compound, space group, system, theory, remark, result
strontium trisulfide (SrS3), -, "(100) slab, about 13 Å thick, with O for the outermost S", DFT (r2SCAN), "doubtful: the cells may differ in a second way, such as a distortion that only some of them made, so their differences needn't come from the stated change", calculated bandgap energy 1.85 eV
CuHf6Zn5, C2/m, "neutral hafnium-on-zinc antisite defect (HfZn) (site 3 of 3), 24-atom cell, from the pure elements", r2SCAN+SOC, doubtful: it includes the strain energy of another functional's geometry, formation energy 1.57 eV
(10-10) Ga2LaNi2Sc surface, P-3m1, 11.0 Å film, hybrid DFT (HSE06), -, work function 4.27 eV
CoCuIn8Pd2, I4/mmm, -, PBEsol+DMFT, -, max. long-lived d moment (PM state) 0.319 μB; largest equal-time local magnetic moment of any d shell 1.405 μB; effective mass enhancement 1.222
Mn2CoAl, P4mm, -, BEEF-vdW, -, "near-Fermi-level density of states (DOS, window half-width ≈ 0.2 eV) 0.813 states/eV per atom; average Fermi velocity 2.143 10⁵ m/s; spin polarization near EF 28.19 %; largest local spin magnetic moment μ_spin 2.950 μB"
Au2InSn, -, "(11-20) film, about 8 Å thick (on the ordered crystal's own axes), with Al for the outermost In", HSE03, -, "near-Fermi-level density of states (DOS, window half-width ≈ 0.2 eV) 0.255 states/eV per atom"
tetragonal hafnia, -, "tungsten-for-hafnium substitution (WHf), 25% W", WC, -, calculated HOMO-LUMO energy gap ΔEHL 0.853 eV
Cd3MgSe2Te2, P3m1, "arsenic-for-selenium substitution (AsSe) (site 1 of 4), 1 in 12", DFT (r2SCAN), -, substitution energy E_sub 2.06 eV
Al2C2La, P-3m1, "neutral vacancy on the carbon sublattice (VC), 30-atom cell", MS-PBEl, -, "near-Fermi-level density of states (DOS, window half-width ≈ 0.4 eV) 0.259 states/eV per atom"
U2Pt2In, P4/mbm, "(100) surface, 11.5 Å film", PBEsol+D3(BJ)-ATM, not the ground state, magnetization M 0.90 μB/atom
CuTiW, P4/nmm, -, DFT (PBEsol), -, second-order elastic constant C33 316.1 GPa; second-order elastic constant C44 86.96 GPa; ν_VRH 0.298; longitudinal sound velocity vl (polycrystalline) 5.297 km s⁻¹; aggregate shear-wave velocity VS 2.841 km s⁻¹; Debye temperature from elastic constants 389.0 K
AlIn3P2Sb2, Fmm2, "neutral interstitial aluminum (Al_i), 32-atom cell, from the pure elements", optB88-vdW, doubtful: it includes the strain energy of another functional's geometry, formation energy 1.89 eV